First-principles data

formula  symmetry  functional  remark  ΔE$_{f}$ [eV per atom]
Rh$_{2}$GeSb  Pmc2$_{1}$  HSE  doubtful: it includes the strain energy of another functional's geometry  -0.76